amorphous In-Zn-O with In:Zn = 2:1, O atom (bonded to 3 In and 1 Zn; 3.81 Å from the defect) at interstitial H (charge +1; as a hydroxyl; nearest metals Zn at 2.4 Å, In at 2.6 Å, In at 2.8 Å, In at 2.8 Å and In at 3.4 Å)
functional: DFT-r2SCAN
remark: such values missed their lab check; a learned potential made the glass; includes a lasting rearrangement of the glass
¹⁷O quadrupole coupling constant (C_Q): 1.66 MHz
EFG asymmetry parameter η: 0.72